Relaxed structures from a DFT study of Mo on Si's site at the C core of the Frank partial of vacancy type in SiC (P63mc)

They can include metastable forms and reference structures, such as a clean host or a free molecule. Learned potentials proposed many of the starting structures, and made any amorphous part.

The defect in the dipole's cell (C360MoSi359, charge -2, net moment 2 μB), relaxed in r2SCAN:
720
Lattice="15.9459 -19.0004 0.0069 16.0182 19.0004 0.1043 0 0 12.3107" pbc="T T T"
C 15.937 -9.072 0.032
Si 19.473 -8.425 0.048
C 14.194 -6.488 0.049
C 21.252 -8.981 0.05
C 19.479 -6.538 0.068
Si 15.978 -5.925 0.065
Si 21.234 -5.855 0.071
C 16.024 -4.055 0.097
C 21.249 -3.992 0.088
C 10.704 -3.725 0.064
Si 17.788 -3.432 0.1
Si 12.533 -3.327 0.1
C 17.859 -1.561 0.133
Si 16.118 -0.931 0.146
Si 21.349 -0.904 0.13
C 9.026 2.994 0.051
C 14.288 3.414 0.145
C 19.487 3.42 0.135
Si 10.743 3.794 0.122
Si 21.251 3.975 0.127
Si 16.027 4.057 0.136
C 10.707 5.647 0.1
Si 7.125 5.779 0.057
C 21.277 5.841 0.1
C 16.01 5.932 0.112
Si 12.465 6.394 0.106
Si 17.771 6.567 0.105
C 7.13 7.684 0.057
C 12.475 8.27 0.089
C 17.769 8.46 0.087
Si 10.666 8.699 0.08
Si 15.994 9.079 0.086
C 10.666 10.579 0.063
C 12.648 -1.496 0.182
Si 10.916 -0.843 0.237
C 16.103 0.933 0.17
C 21.251 0.919 0.236
Si 9.06 1.134 0.238
Si 19.526 1.548 0.181
Si 14.366 1.553 0.189
C 10.94 0.943 0.283
Mo 6.821 0.359 1.182
C 7.994 -3.371 1.423
Si 4.471 -2.283 1.44
C 4.487 -0.383 1.396
Si 0.803 0.319 1.444
C 25.278 0.462 1.432
C 16.795 -16.753 1.484
C 18.628 -14.193 1.527
C 13.24 -14.039 1.511
Si 15.038 -13.491 1.521
C 15.047 -11.57 1.547
C 9.734 -11.107 1.524
Si 13.29 -10.826 1.541
C 7.945 -8.403 1.507
Si 11.515 -8.156 1.543
C 6.16 -5.7 1.486
Si 7.969 -5.26 1.47
C 2.632 -2.916 1.459
Si 27.191 0.526 1.525
C 6.392 2.498 1.506
Si 2.683 2.876 1.483
Si 20.414 -13.498 1.551
C 20.404 -11.568 1.574
Si 18.611 -10.988 1.563
C 18.598 -9.088 1.581
C 13.268 -8.934 1.557
C 23.926 -8.73 1.6
Si 16.83 -8.452 1.577
Si 22.119 -8.293 1.594
C 16.842 -6.563 1.6
C 22.117 -6.427 1.607
C 11.519 -6.275 1.559
Si 18.607 -5.929 1.609
Si 13.335 -5.831 1.589
Si 23.865 -5.699 1.602
C 18.641 -4.059 1.633
C 13.389 -3.982 1.631
C 23.841 -3.882 1.602
Si 15.172 -3.413 1.64
Si 20.392 -3.397 1.633
Si 9.81 -3.048 1.614
Si 25.491 -2.96 1.598
C 29.112 -2.931 1.581
Si 24.221 -1.083 1.563
C 30.901 -0.306 1.56
C 27.374 2.519 1.581
Si 29.193 3.022 1.591
Si 8.063 3.38 1.594
Si 23.88 3.786 1.588
C 8.059 5.282 1.608
C 23.936 5.638 1.599
C 18.64 5.928 1.647
Si 25.757 5.993 1.612
Si 9.789 6.131 1.633
Si 15.126 6.539 1.648
Si 20.417 6.497 1.637
C 9.805 8.01 1.621
Si 7.986 8.393 1.601
C 15.125 8.426 1.629
C 20.418 8.38 1.621
Si 23.995 8.709 1.615
Si 13.333 8.951 1.626
Si 18.657 9.069 1.622
C 13.322 10.85 1.608
C 18.641 10.966 1.606
Si 11.513 11.312 1.602
Si 22.2 11.397 1.607
Si 16.859 11.631 1.606
C 11.497 13.225 1.594
C 16.84 13.55 1.59
Si 13.219 14.096 1.589
Si 18.639 14.171 1.585
Si 14.977 16.757 1.569
C 15.256 -1.548 1.681
C 20.481 -1.54 1.664
Si 13.522 -0.91 1.707
Si 18.722 -0.932 1.673
C 13.527 0.933 1.731
C 18.675 0.93 1.714
Si 16.942 1.563 1.704
C 11.671 3.337 1.681
C 16.889 3.44 1.677
C 22.093 3.353 1.669
Si 13.402 3.995 1.678
Si 18.639 4.051 1.671
C 13.373 5.85 1.65
C 9.895 -1.22 1.8
Si 11.774 1.516 1.774
Si 22.175 1.497 1.805
C 8.642 -0.276 2.239
C 7.321 -0.779 2.791
Si 7.149 -2.636 2.948
Si 3.587 0.287 2.912
Si 24.469 1.265 2.931
C 14.049 -16.693 3.021
Si 15.883 -16.102 3.026
Si 8.848 -7.869 3.048
C 8.833 -5.976 3.03
Si 5.295 -4.982 3.018
C 5.319 -3.064 2.989
C 1.717 -0.328 2.98
C 3.604 2.24 3.01
Si 5.418 2.955 3.031
C 15.921 -14.172 3.056
Si 17.721 -13.555 3.069
Si 12.387 -13.303 3.054
C 17.722 -11.632 3.096
C 12.389 -11.388 3.076
Si 15.947 -10.969 3.091
Si 21.266 -10.87 3.122
Si 10.64 -10.58 3.067
C 15.937 -9.072 3.109
C 21.253 -8.983 3.129
C 10.603 -8.689 3.076
Si 14.179 -8.367 3.102
Si 19.473 -8.425 3.125
Si 24.801 -8.026 3.141
C 14.194 -6.488 3.125
C 19.479 -6.539 3.145
C 24.801 -6.158 3.141
Si 15.979 -5.926 3.141
Si 21.235 -5.856 3.149
Si 10.659 -5.589 3.101
Si 26.522 -5.253 3.139
Si 22.988 -3.305 3.141
C 26.491 -3.327 3.136
Si 28.161 -2.325 3.117
C 23.149 -1.414 3.125
C 28.073 -0.27 3.078
Si 29.967 0.353 3.098
C 24.705 3.093 3.11
Si 26.546 3.317 3.127
C 5.385 4.916 3.093
C 26.607 5.243 3.148
Si 7.126 5.772 3.135
Si 23.077 6.316 3.147
C 7.13 7.678 3.14
C 10.666 10.577 3.144
C 21.301 10.83 3.148
C 15.975 10.98 3.148
Si 14.177 11.558 3.145
Si 19.533 11.571 3.145
C 14.148 13.497 3.13
C 19.515 13.481 3.128
Si 15.93 14.188 3.126
C 15.904 16.114 3.11
Si 17.732 16.749 3.095
C 16.024 -4.056 3.172
C 21.249 -3.993 3.165
C 10.705 -3.73 3.151
Si 17.788 -3.432 3.177
Si 12.538 -3.339 3.175
C 17.86 -1.561 3.208
C 12.666 -1.512 3.249
Si 16.118 -0.931 3.218
Si 21.349 -0.904 3.207
C 16.101 0.933 3.242
C 8.992 2.877 3.166
C 14.286 3.414 3.221
C 19.487 3.42 3.212
Si 10.729 3.758 3.21
Si 21.25 3.975 3.205
Si 16.026 4.056 3.212
C 10.694 5.621 3.181
C 21.276 5.841 3.178
C 16.009 5.931 3.19
Si 12.46 6.383 3.185
Si 17.771 6.567 3.184
C 23.077 8.191 3.152
C 12.471 8.263 3.168
C 17.769 8.459 3.165
Si 10.664 8.697 3.159
Si 21.322 8.942 3.158
Si 15.994 9.078 3.165
Si 10.947 -0.877 3.294
C 11.007 0.913 3.342
C 21.251 0.919 3.314
Si 19.526 1.548 3.258
Si 14.363 1.552 3.256
Si 9.185 1.021 3.455
Si 6.315 0.178 4.314
C 4.475 -0.381 4.449
C 7.995 -3.377 4.517
C 2.622 -2.915 4.537
Si 4.449 -2.331 4.509
Si 0.794 0.319 4.519
C 25.277 0.462 4.51
C 16.792 -16.754 4.561
C 18.625 -14.196 4.605
C 13.24 -14.039 4.589
Si 15.038 -13.491 4.599
Si 20.409 -13.498 4.631
C 15.047 -11.57 4.624
C 9.733 -11.108 4.602
Si 18.609 -10.988 4.642
Si 13.29 -10.827 4.619
C 13.269 -8.934 4.635
C 7.945 -8.404 4.587
Si 11.516 -8.157 4.621
C 11.522 -6.277 4.638
C 6.16 -5.701 4.564
Si 7.97 -5.263 4.56
Si 24.221 -1.083 4.641
C 30.897 -0.307 4.64
Si 27.19 0.526 4.603
C 6.348 2.291 4.555
Si 2.678 2.874 4.552
Si 14.975 16.756 4.647
C 20.402 -11.57 4.656
C 18.598 -9.088 4.658
C 23.927 -8.734 4.678
Si 16.83 -8.453 4.654
Si 22.12 -8.294 4.673
C 16.843 -6.564 4.677
C 22.117 -6.428 4.685
Si 18.608 -5.93 4.686
Si 13.338 -5.834 4.667
Si 23.866 -5.699 4.68
C 18.642 -4.059 4.71
C 13.394 -3.985 4.708
C 23.84 -3.883 4.68
Si 15.176 -3.416 4.716
Si 20.393 -3.397 4.71
Si 9.806 -3.025 4.688
Si 25.491 -2.96 4.676
C 29.111 -2.931 4.659
C 20.481 -1.54 4.741
Si 18.723 -0.932 4.749
C 27.374 2.519 4.659
Si 29.193 3.022 4.668
Si 8.038 3.31 4.686
C 22.093 3.353 4.747
Si 23.88 3.786 4.665
Si 18.639 4.05 4.748
C 8.035 5.229 4.684
C 23.935 5.638 4.677
C 13.371 5.845 4.729
C 18.64 5.927 4.725
Si 25.757 5.993 4.69
Si 9.78 6.108 4.711
Si 15.126 6.537 4.725
Si 20.417 6.496 4.715
C 9.8 7.994 4.699
Si 7.985 8.389 4.679
C 15.124 8.424 4.707
C 20.417 8.38 4.7
Si 23.995 8.708 4.693
Si 13.331 8.948 4.704
Si 18.656 9.068 4.702
C 13.321 10.847 4.686
C 18.64 10.965 4.689
Si 11.513 11.311 4.681
Si 22.2 11.396 4.686
Si 16.859 11.63 4.685
C 11.497 13.224 4.672
C 16.839 13.55 4.669
Si 13.219 14.095 4.667
Si 18.635 14.163 4.662
C 15.263 -1.551 4.756
Si 13.533 -0.915 4.781
C 13.546 0.928 4.807
C 18.674 0.929 4.789
Si 16.942 1.562 4.779
C 11.673 3.325 4.761
C 16.889 3.439 4.753
Si 13.404 3.992 4.755
C 9.925 -1.185 4.872
Si 11.804 1.507 4.853
Si 22.174 1.496 4.884
C 8.745 -0.07 5.138
C 7.269 -0.569 5.706
Si 7.177 -2.529 5.994
Si 3.565 0.295 6.012
Si 24.468 1.265 6.01
C 14.049 -16.693 6.099
Si 15.882 -16.102 6.104
C 15.92 -14.173 6.134
Si 17.719 -13.557 6.146
Si 12.386 -13.303 6.132
Si 10.639 -10.58 6.144
Si 8.849 -7.868 6.127
C 8.837 -5.975 6.11
Si 5.313 -4.962 6.095
C 5.344 -3.02 6.062
C 1.719 -0.329 6.052
C 3.592 2.233 6.088
Si 5.409 2.908 6.106
C 17.721 -11.634 6.174
C 12.389 -11.388 6.154
Si 15.946 -10.97 6.168
Si 21.267 -10.874 6.199
C 15.938 -9.073 6.187
C 21.254 -8.986 6.207
C 10.604 -8.69 6.154
Si 14.18 -8.368 6.18
Si 19.474 -8.427 6.203
Si 24.801 -8.027 6.218
C 14.197 -6.49 6.203
C 19.479 -6.54 6.223
C 24.801 -6.158 6.218
Si 15.981 -5.927 6.219
Si 21.235 -5.856 6.226
Si 10.662 -5.582 6.175
Si 26.522 -5.253 6.217
C 16.027 -4.057 6.249
C 21.248 -3.993 6.243
C 10.708 -3.718 6.219
Si 22.988 -3.305 6.219
C 26.491 -3.327 6.213
Si 28.161 -2.325 6.195
C 23.148 -1.414 6.203
C 28.072 -0.271 6.157
Si 29.966 0.353 6.177
C 24.705 3.093 6.188
Si 26.546 3.317 6.204
C 5.387 4.88 6.158
C 26.607 5.243 6.226
Si 7.121 5.755 6.211
Si 23.076 6.315 6.225
C 7.129 7.666 6.213
C 23.077 8.191 6.231
C 12.47 8.26 6.246
C 17.768 8.459 6.244
Si 10.662 8.691 6.236
Si 21.322 8.943 6.237
Si 15.993 9.078 6.243
C 10.666 10.573 6.22
C 21.303 10.832 6.228
C 15.975 10.98 6.227
Si 14.177 11.557 6.222
Si 19.539 11.577 6.223
C 14.148 13.496 6.208
C 19.528 13.496 6.206
Si 15.93 14.188 6.205
C 15.904 16.115 6.189
Si 17.729 16.746 6.177
Si 17.79 -3.433 6.254
Si 12.544 -3.338 6.25
C 17.864 -1.562 6.284
C 12.682 -1.512 6.325
Si 16.125 -0.933 6.294
Si 21.348 -0.904 6.285
C 16.109 0.932 6.32
Si 19.524 1.547 6.336
Si 14.375 1.552 6.335
C 8.987 2.873 6.258
C 14.288 3.413 6.298
C 19.487 3.419 6.29
Si 10.73 3.752 6.29
Si 21.25 3.975 6.283
Si 16.028 4.056 6.29
C 10.69 5.613 6.259
C 21.276 5.84 6.256
C 16.009 5.93 6.267
Si 12.458 6.38 6.263
Si 17.771 6.566 6.262
Si 10.97 -0.869 6.371
C 11.036 0.921 6.425
C 21.249 0.919 6.392
Si 9.217 1.029 6.54
Si 6.353 0.222 7.378
C 4.494 -0.363 7.519
C 16.792 -16.755 7.64
C 6.168 -5.687 7.64
Si 7.974 -5.238 7.627
C 8.003 -3.332 7.573
C 2.631 -2.907 7.614
Si 4.462 -2.313 7.59
Si 0.797 0.32 7.602
C 25.277 0.462 7.588
C 6.353 2.289 7.639
Si 2.675 2.873 7.637
C 18.625 -14.2 7.682
C 13.24 -14.039 7.667
Si 15.038 -13.491 7.677
Si 20.412 -13.515 7.705
C 15.047 -11.57 7.702
C 20.404 -11.581 7.729
C 9.733 -11.107 7.68
Si 18.611 -10.993 7.719
Si 13.29 -10.826 7.696
C 18.599 -9.091 7.736
C 13.27 -8.934 7.712
Si 16.831 -8.454 7.732
C 7.945 -8.403 7.664
Si 22.12 -8.293 7.75
Si 11.517 -8.156 7.697
C 11.524 -6.275 7.712
Si 13.34 -5.834 7.743
C 29.112 -2.931 7.737
Si 24.22 -1.083 7.718
C 30.902 -0.307 7.717
Si 27.19 0.526 7.681
C 27.374 2.519 7.736
Si 29.193 3.022 7.747
Si 23.88 3.786 7.743
C 11.497 13.224 7.749
C 16.844 13.554 7.746
Si 13.219 14.095 7.744
Si 18.642 14.17 7.741
Si 14.976 16.756 7.727
C 23.927 -8.734 7.754
C 16.843 -6.564 7.756
C 22.117 -6.427 7.763
Si 18.608 -5.93 7.764
Si 23.866 -5.699 7.757
C 18.641 -4.059 7.789
C 13.399 -3.986 7.783
C 23.84 -3.882 7.758
Si 15.18 -3.416 7.793
Si 20.392 -3.397 7.788
Si 9.821 -3.017 7.761
Si 25.491 -2.96 7.754
C 15.275 -1.553 7.832
C 20.48 -1.54 7.82
Si 18.721 -0.933 7.829
Si 8.038 3.316 7.772
C 11.678 3.329 7.839
C 16.889 3.439 7.831
C 22.093 3.352 7.824
Si 13.408 3.994 7.834
Si 18.639 4.05 7.826
C 8.031 5.231 7.763
C 23.935 5.638 7.755
C 13.373 5.846 7.806
C 18.64 5.927 7.803
Si 25.756 5.993 7.768
Si 9.778 6.107 7.79
Si 15.126 6.538 7.803
Si 20.417 6.497 7.793
C 9.799 7.992 7.776
Si 7.984 8.388 7.753
C 15.124 8.425 7.785
C 20.418 8.381 7.778
Si 23.994 8.709 7.771
Si 13.331 8.947 7.781
Si 18.657 9.071 7.779
C 13.321 10.847 7.764
C 18.643 10.97 7.766
Si 11.513 11.31 7.757
Si 22.204 11.403 7.763
Si 16.861 11.632 7.762
C 9.954 -1.183 7.94
Si 13.551 -0.914 7.856
C 13.562 0.928 7.887
C 18.673 0.929 7.869
Si 11.826 1.513 7.935
Si 16.941 1.561 7.861
Si 22.174 1.496 7.961
C 8.761 -0.077 8.167
C 7.293 -0.569 8.743
C 5.355 -3.011 9.137
Si 7.191 -2.517 9.067
C 1.73 -0.326 9.131
Si 3.582 0.299 9.1
Si 24.468 1.265 9.088
C 14.05 -16.693 9.177
Si 15.884 -16.102 9.185
C 15.921 -14.173 9.212
Si 17.72 -13.557 9.225
Si 12.386 -13.303 9.21
C 12.388 -11.387 9.231
Si 15.946 -10.969 9.246
Si 10.64 -10.579 9.222
C 10.604 -8.687 9.23
Si 8.85 -7.864 9.2
C 8.839 -5.968 9.178
Si 10.665 -5.583 9.248
Si 5.319 -4.954 9.173
C 28.073 -0.27 9.234
C 3.598 2.235 9.171
Si 5.415 2.906 9.197
C 5.389 4.881 9.237
C 17.721 -11.634 9.251
Si 21.264 -10.869 9.273
C 15.937 -9.072 9.265
C 21.252 -8.982 9.283
Si 14.18 -8.366 9.258
Si 19.473 -8.425 9.281
Si 24.8 -8.027 9.295
C 14.195 -6.488 9.282
C 19.479 -6.538 9.301
C 24.801 -6.158 9.295
Si 15.979 -5.926 9.298
Si 21.234 -5.855 9.304
Si 26.522 -5.252 9.294
C 16.025 -4.056 9.33
C 21.248 -3.992 9.321
C 10.719 -3.722 9.289
Si 17.789 -3.432 9.333
Si 12.552 -3.338 9.325
Si 22.988 -3.305 9.296
C 26.491 -3.326 9.291
Si 28.161 -2.324 9.273
C 23.148 -1.414 9.28
Si 29.968 0.353 9.256
C 8.99 2.873 9.331
C 24.705 3.093 9.266
Si 26.546 3.317 9.282
C 26.607 5.243 9.304
C 10.691 5.616 9.336
Si 7.116 5.772 9.284
C 21.276 5.841 9.333
C 16.011 5.931 9.344
Si 23.076 6.316 9.302
Si 12.46 6.382 9.341
Si 17.772 6.567 9.339
C 7.126 7.678 9.286
C 23.077 8.192 9.308
C 12.47 8.262 9.323
C 17.769 8.46 9.321
Si 10.662 8.695 9.312
Si 21.323 8.945 9.313
Si 15.994 9.079 9.32
C 10.666 10.575 9.296
C 21.305 10.837 9.304
C 15.976 10.982 9.304
Si 14.178 11.559 9.299
Si 19.541 11.582 9.301
C 14.15 13.498 9.285
C 19.533 13.502 9.283
Si 15.933 14.19 9.283
C 15.909 16.117 9.267
Si 17.737 16.75 9.258
C 17.861 -1.561 9.366
C 12.706 -1.514 9.394
Si 11.006 -0.868 9.437
Si 16.119 -0.933 9.379
Si 21.348 -0.904 9.363
C 16.105 0.932 9.405
Si 19.524 1.547 9.414
Si 14.369 1.551 9.424
C 14.29 3.413 9.377
C 19.487 3.419 9.368
Si 10.735 3.754 9.369
Si 21.25 3.975 9.36
Si 16.029 4.056 9.368
C 11.048 0.923 9.493
C 21.25 0.919 9.469
Si 9.232 1.023 9.579
Si 6.372 0.212 10.478
C 8.021 -3.349 10.64
C 4.516 -0.365 10.603
C 16.796 -16.753 10.718
C 13.24 -14.039 10.744
C 7.946 -8.401 10.739
C 6.17 -5.685 10.718
Si 7.98 -5.244 10.7
C 2.638 -2.904 10.693
Si 4.473 -2.309 10.672
Si 0.804 0.321 10.684
C 25.278 0.462 10.666
C 6.37 2.302 10.739
Si 2.682 2.873 10.724
C 18.627 -14.197 10.76
Si 15.038 -13.491 10.755
Si 20.411 -13.5 10.781
C 15.047 -11.57 10.78
C 20.403 -11.569 10.802
C 9.733 -11.107 10.757
Si 18.61 -10.988 10.795
Si 13.29 -10.826 10.774
C 18.598 -9.088 10.813
C 13.269 -8.933 10.79
C 23.926 -8.731 10.831
Si 16.83 -8.452 10.81
Si 22.118 -8.292 10.827
Si 11.516 -8.155 10.775
C 16.842 -6.563 10.834
C 22.116 -6.426 10.84
C 11.521 -6.274 10.79
Si 18.607 -5.929 10.842
Si 13.337 -5.83 10.824
Si 23.865 -5.699 10.835
C 23.84 -3.882 10.835
Si 9.836 -3.024 10.828
Si 25.491 -2.96 10.831
C 29.113 -2.93 10.814
Si 24.221 -1.083 10.796
C 30.903 -0.305 10.793
Si 27.191 0.526 10.758
C 27.374 2.519 10.814
Si 29.193 3.022 10.824
Si 8.047 3.365 10.839
Si 23.88 3.786 10.821
C 8.026 5.267 10.827
C 23.936 5.638 10.833
Si 25.757 5.993 10.845
Si 7.983 8.393 10.831
Si 23.995 8.71 10.847
C 13.322 10.85 10.84
C 18.643 10.971 10.842
Si 11.513 11.312 10.834
Si 22.204 11.405 10.84
Si 16.861 11.634 10.84
C 11.497 13.225 10.826
C 16.846 13.555 10.824
Si 13.22 14.096 10.822
Si 18.645 14.174 10.82
Si 14.978 16.758 10.805
C 18.641 -4.058 10.867
C 13.391 -3.98 10.868
Si 15.174 -3.413 10.875
Si 20.392 -3.396 10.866
C 15.26 -1.549 10.919
C 20.48 -1.54 10.898
Si 18.722 -0.932 10.907
C 18.674 0.929 10.948
Si 16.942 1.562 10.94
C 11.683 3.332 10.916
C 16.889 3.439 10.91
C 22.093 3.353 10.902
Si 13.41 3.994 10.91
Si 18.639 4.051 10.904
C 13.375 5.849 10.882
C 18.64 5.928 10.88
Si 9.781 6.121 10.866
Si 15.127 6.539 10.879
Si 20.417 6.497 10.87
C 9.8 8.003 10.852
C 15.125 8.426 10.861
C 20.418 8.381 10.854
Si 13.333 8.951 10.858
Si 18.658 9.072 10.856
C 10.007 -1.195 10.981
Si 13.526 -0.912 10.951
C 13.537 0.93 10.977
Si 11.79 1.512 11.034
Si 22.175 1.496 11.038
C 8.835 -0.133 11.147
C 7.457 -0.635 11.726
Si 7.203 -2.544 12.136
C 5.361 -3.009 12.216
C 1.732 -0.324 12.205
Si 3.623 0.293 12.213
Si 24.469 1.265 12.165
C 14.05 -16.692 12.254
Si 15.885 -16.101 12.262
C 15.922 -14.172 12.289
Si 17.722 -13.555 12.303
Si 12.387 -13.303 12.287
C 17.722 -11.632 12.328
C 12.389 -11.387 12.309
Si 15.947 -10.969 12.323
Si 10.64 -10.579 12.299
C 10.604 -8.688 12.308
Si 14.179 -8.366 12.336
Si 8.848 -7.867 12.278
C 8.835 -5.974 12.258
Si 10.66 -5.585 12.329
Si 5.319 -4.951 12.252
Si 28.162 -2.324 12.35
C 28.074 -0.27 12.311
Si 29.969 0.353 12.332
C 3.61 2.242 12.253
Si 5.421 2.946 12.287
C 24.705 3.093 12.343
C 5.386 4.916 12.307
C 15.909 16.117 12.343
Si 17.74 16.754 12.338
Si 21.266 -10.869 12.352
Si 24.8 -8.026 12.373
C 24.801 -6.157 12.373
Si 26.522 -5.252 12.372
Si 22.988 -3.305 12.374
C 26.491 -3.326 12.368
C 23.149 -1.414 12.358
Si 26.546 3.317 12.36
C 26.607 5.244 12.381
Si 23.077 6.316 12.379
C 23.077 8.192 12.385
Si 21.322 8.944 12.39
C 21.304 10.833 12.379
C 15.976 10.981 12.38
Si 14.177 11.559 12.377
Si 19.541 11.581 12.378
C 14.15 13.498 12.362
C 19.532 13.5 12.361
Si 15.932 14.191 12.36
